Simulation summary

Q: What does r2SCAN+rVV10 give for Pb(AsF₆)F [C2/m]?
A: The valence-band-edge weight projected onto lead s orbitals is 29 %.

Q: What does PBE give for PbGeF₆ [R-3m]?
A: The valence-band-edge weight projected onto lead s orbitals is 6 %.

Task: estimate the r2SCAN+rVV10 result for Rb₂PbCl₄ [I4/mmm].
Answer: valence-band-edge weight projected onto lead s orbitals 31 %